Computed values

When the recoil ejection of Cl from the surface of hydroxylated α-Al2O3(0001), with 15.3 bridging OH per nm², then modified (added HCl: 0.7 per nm²) (kick along the outward normal to the Cl atom, which has no covalent bonds to the surface and is outermost, 1.37 nm² cell at 0 K) is calculated with r²SCAN molecular dynamics (remark: not checked against measurements), the residual outward E_k of escaped Cl (est., E_recoil = 6.084 eV) is 0.29 eV and the residual outward E_k of escaped Cl (est., E_recoil = 8.034 eV) is 2.27 eV.